First-principles data

Within GW (G0W0@r²SCAN), monoclinic Cd6S2Se3Te (space group Cm) is found to have a calculated direct band gap of 1.299 eV. Within DFT-r2SCAN, tetragonal Li2SnGeSe4 (space group I-42m) is found to have a calculated direct band gap of 1.701 eV. Within evGW0@r²SCAN, tetragonal Mg2Ti2Ir2InAl (space group P-4m2) is found to have a calculated direct band gap of 1.377 eV and a median photon energy of the optical transitions of 3.016 eV. Within DSH, rhombohedral ZnGa2SnO6 (space group R3) (uniaxial [11-20] strain of +2%) is found to have a calculated direct band gap of 4.721 eV. rhombohedral K2CdSnCl6 (space group R3) was studied in DFT-HSE06, where its calculated direct band gap equals 3.708 eV and its orientationally averaged effective hole mass (harmonic average) equals 0.914 m_e. Li2AgAsI6 (space group R-3) was studied in DFT-HSE06, where its calculated direct band gap equals 2.849 eV and its orientationally averaged effective hole mass (harmonic average) equals 0.626 m_e. Hf4ZrS10 (space group C2/m) (+4.5% shear strain between [010] and [001]) was studied in GW (G0W0@PBEsol), where its calculated direct band gap equals 1.802 eV. triclinic C8H5ClN4 (space group P-1) ((001) biaxial strain, ε = +0.5%) was studied in rVV10, where its calculated direct band gap equals 2.622 eV. Within WC, tetragonal MgPb4SSe4 (space group I4/m) is found to have a calculated direct band gap of 0.907 eV. monoclinic Pb2HgS2Cl2 (space group C2/m) was studied in DFT-PBEsol, where its calculated direct band gap equals 2.230 eV. SrV2O6 (space group P-31m) was studied in DFT-HSE06, where its calculated direct band gap equals 3.093 eV. orthorhombic BaLa2O4 (space group Cmcm) (uniaxial [100] strain of +0.75%) was studied in DFT-HSE06, where its calculated direct band gap equals 3.937 eV. rhombohedral Hf3TiS8 (space group R-3m) was studied in DD-PBE0, where its calculated direct band gap equals 1.102 eV. Within GFN1-xTB (tight binding), orthorhombic Cu2MgCl4 (space group Aem2) (P = 2 GPa) is found to have a calculated direct band gap of 1.378 eV. monoclinic Sr2CaBr6 (space group C2/m) (uniaxial [001] strain of -0.75%) was studied in HSE06+D3, where its calculated direct band gap equals 5.466 eV, its total energy per atom referenced to zero strain equals 0.158 meV atom⁻¹ and its longitudinal stress in uniaxial tension (+) or compression (−) equals -0.227 GPa. Within GW (G0W0@r²SCAN), MgCd3SeSTe2 (space group Cm) is found to have a calculated direct band gap of 1.956 eV. trigonal Sc2O3 (space group P-3m1) was studied in DFT-HSE06, where its calculated direct band gap equals 5.684 eV. Measurements on Sc2O3 (Ia-3) find a band gap of 6.0 eV (approximate). Within r²SCAN+D3(BJ), orthorhombic CTe2 (space group Pbcn) (+2.4% equibiaxial strain in (001), other strain components zero) is found to have a calculated direct band gap of 1.231 eV. tetragonal Mg2CuGaSe4 (space group I-4) (P = 4 GPa) was studied in DFT-HSE06, where its calculated direct band gap equals 2.523 eV and its median photon energy of the optical transitions equals 6.991 eV. cubic GeTe (space group Fm-3m) was studied in DFT-r2SCAN, where its calculated direct band gap equals 0.184 eV. Within DFT-HSE06, monoclinic Sc3AlN4 (space group P2/m) ((100) biaxial strain, ε = +1.5%) is found to have a calculated direct band gap of 1.245 eV. rhombohedral Sr8SnPbO12 (space group R-3) (uniaxial [11-20] strain of +1%) was studied in DFT-PBEsol, where its calculated direct band gap equals 2.463 eV. Within revPBE0, triclinic C2Cl16Si6 (space group P-1) (P = 1.5 GPa) is found to have a calculated direct band gap of 6.739 eV. Within DFT-HSE06, tetragonal PbZn3Te4 (space group I-42m) is found to have a calculated direct band gap of 2.032 eV. Within rVV10, C10H6N2Se2 (space group P-1) is found to have a calculated direct band gap of 0.396 eV. Pb2SnS3 (space group Pmmn) (+1% biaxial strain in the (001) plane, other dimensions held) was studied in rMS-RPBEl, where its calculated direct band gap equals 0.865 eV. Within rev-vdW-DF2, monoclinic InGa2S3 (space group C2/m) is found to have a calculated direct band gap of 1.141 eV. orthorhombic GaBNAs (space group Cmm2) was studied in rVV10 (remark: doubtful: the gap is so narrow that the bands may be crossed or inverted), where its calculated direct band gap equals 0.287 eV. Within PBE0-1/3, trigonal InAlPSb (space group P3m1) (lattice parameters set to InGaPSb values) is found to have a calculated direct band gap of 1.995 eV. Within HSE06@PBE, rhombohedral Ba2MgB2O6 (space group R-3m) is found to have a calculated direct band gap of 6.656 eV. trigonal Rb2Zn2PAs (space group P3m1) was studied in HSE12s, where its calculated direct band gap equals 0.605 eV. orthorhombic Sc3InAl2N6 (space group Amm2) (+2.4% axial strain along [010] at fixed cross-section) was studied in DFT-HSE06, where its calculated direct band gap equals 1.903 eV, its total energy per atom referenced to zero strain equals 6.002 meV atom⁻¹ and its longitudinal stress in uniaxial tension (+) or compression (−) equals 7.496 GPa.